Computed values

In3AlPAs3 [R3m], -1.5% uniaxial strain along [1-100]
functional: GGA-PBEsol
energy relative to the unstrained structure: 1.520 meV/atom
uniaxial stress (+ tensile, − compressive): -1.237 GPa